First-principles data

r2SCAN meta-GGA run on orthorhombic ordered Hg0.25Zn0.75O [Pmn21] finished: bulk elastic modulus = 134 GPa
r2SCAN meta-GGA run on tetragonal CaFeNiP2 [I-4m2] finished: bulk elastic modulus = 68 GPa